DFT results

Crystal, Space group, Theory, Result
MgHgSi2P4, I-4, r²SCAN, magnetic moment 0.00 μ_B/atom
Ag2 Ca2 Hg1, No. 12, GGA-PBEsol, volume per atom 23.7 Å³ per atom